DFT results

Au5Cu3Sn8 intermetallic (C2/m, no. 12), -0.75% (001) biaxial strain by r2SCAN meta-GGA => distance from copper to the furthest atom in its first coordination sphere 2.827 Å, out-of-plane strain normal to (001) 0.822 %